AgAlO2 in P63/mmc, Pt substituting for Al, 12.5% Pt
functional: DFT-r2SCAN
unit-cell parameter a: 2.909 Å
unit cell dimension c: 12.44 Å
⟨d⟩ from the doped site to its 6 NNs: 2.037 Å
relative change in volume per atom: 3.502 %

Br3Rh in C2/m
functional: PBEsol+DMFT
maximum long-time d-shell magnetic moment in the paramagnetic phase: 0.000 μB
maximum instantaneous local moment of a d shell: 1.131 μB